DFT results

Q: What does ωB97M-V//ωB97X-D3(BJ) give for the gas-phase dissociation Ta(SH)2⁺ (rearranged) → Ta(SH)⁺ + SH (remark: not checked against measurements; unsure, as CCSD(T) disagrees)?
A: The ΔE_diss(0 K) is 4.80 eV.